1. ScRu3Sn2(10-10) surface (space group P-3m1, #164), slab thickness = 7.8 Å: PBEsol electron work function 4.09 eV
2. TiCo2Al (space group Imm2, #44): PBEsol electronic DOS in a window of about ±0.2 eV centered on the Fermi energy 0.639 states/eV per atom, average vF 2.784 10⁵ m/s, modulus of rigidity (Hill average) 46.05 GPa, polycrystalline Young's modulus (Hill) 127.6 GPa, Poisson's ratio (Hill) 0.386, vL (polycrystal) 6.119 km/s
3. MgScHf (space group P4/nmm, #129): PET-OMat-S (machine-learned potential) elastic stiffness coefficient c44 47.21 GPa, Poisson's ratio (Hill) 0.287, vL (polycrystal) 4.015 km/s, polycrystalline shear wave velocity 2.195 km/s, Debye characteristic temperature from elastic data 256.2 K
4. Ca2Cu2PAs (space group P-6m2, #187): PET-MAD-S 1.6 (machine-learned potential) elastic stiffness coefficient c44 42.05 GPa, Poisson's ratio (Hill) 0.212, vL (polycrystal) 5.447 km/s, polycrystalline shear wave velocity 3.292 km/s, Debye characteristic temperature from elastic data 405.5 K
5. Ca2MnPd7P3 (space group I-4m2, #119), neutral native phosphorus interstitial, simulation box of 26 atoms: r2SCAN electronic DOS in a window of about ±0.4 eV centered on the Fermi energy 0.409 states/eV per atom, spin polarization near the Fermi level 4.76 %, net spin magnetic moment per cell 9.322 μB, highest spin moment of any atom 4.224 μB
6. Ti5Pd3 (space group P4/mmm, #123): HSE06 electronic DOS in a window of about ±0.2 eV centered on the Fermi energy 0.544 states/eV per atom
7. Zr3S2Se3Te, nanosheet: PBEsol electron work function 5.22 eV
8. Al5GaP4As2 (space group Cm): HSE06 mean separation ⟨d⟩ between aluminum and its 4 closest neighbors 2.398 Å
9. Ba5Ga (space group P4/mmm): HSE06 electronic DOS in a window of about ±0.4 eV centered on the Fermi energy 1.172 states/eV per atom
10. Y4Pd3Cu (space group Pmm2, #25), strontium on the yttrium site (next to 7 Pd), substituted fraction x = 1/16: PBEsol electronic DOS in a window of about ±0.4 eV centered on the Fermi energy 0.671 states/eV per atom
11. Hf5NbN6 (space group R32, #155), neutral hafnium-on-niobium antisite, simulation box of 48 atoms: r2SCAN average nearest-neighbor outward relaxation at the defect site 0.008 Å, displacement d_max of the most displaced host atom 0.020 Å
12. YGaGe (space group P3m1), neutral Ge vacancy, 24-atom cell, from the pure elements: LDA (remark: doubtful: it includes the strain energy of another functional's geometry) E_form 1.07 eV
13. Ta5Nb2(101) surface (space group I4/mmm, #139), slab thickness = 9.7 Å: PBEsol surface energy 2.81 J/m²
14. InGa2P3(100) surface (space group C2/m, #12), slab thickness = 6.0 Å: r2SCAN surface energy 0.81 J/m²
15. In2Ga2Se5Te (space group Cm), sheet, 1 layer: HSE06+D3(BJ) (remark: doubtful) electron affinity (EA) 4.95 eV
16. Cu2SiO3 (space group Cmc21, #36): r2SCAN calculated widest gap in the density of states around EF 1.646 eV, calculated gap between the highest occupied and lowest unoccupied levels 1.646 eV